First-principles data

compound & space group & system & functional & theoretical bandgap energy [eV] \\
\hline
Cu$_2$Bi$_2$HfO$_4$SeS & Cmcm & - & DFT (r2SCAN) & 0.73 \\
Ir$_3$Ni$_7$ & C2/m & - & r2SCAN+rVV10 & 0.00 \\
Rb$_2$YScS$_4$ & P$\bar{3}$m1 & - & HISS & 3.55 \\
Nb$_5$Cr$_4$Fe(110) & P4/mmm & slab thickness = 6.5 Å & HSE03 & 0.00 \\
Al & - & (10-11) film, about 11 Å thick & DFT-PBEsol & 0.00 \\
Zr2Ni2Ag & P4/mbm & (101) surface, 8.9 Å film & EV93 & 0.00 \\
LaScIn(001) & P4/nmm & slab thickness = 7.8 Å & DFT (LDA) & 0.00 \\
YSc$_4$N$_5$(100) & I4/m & slab thickness = 7.2 Å & DFT-PBEsol & 0.58 \\
Pb$_6$STe$_5$(10$\bar{1}$0) & P$\bar{3}$m1 & slab thickness = 3.9 Å & hybrid DFT (HSE06) & 0.82 \\
CsAcTe$_2$ & R$\bar{3}$m & - & hybrid DFT (HSE06) & 2.56 \\
RbScO2 & I-42d & (110) surface, 8.4 Å film & HISS & 4.52 \\
SrLaZn$_2$Si$_2$ & - & (11$\bar{2}$0)-oriented slab, thickness ≈ 8 Å, indices referred to the ordered cell, Gd substituted for the outermost La & hybrid DFT (HSE06) & 0.00 \\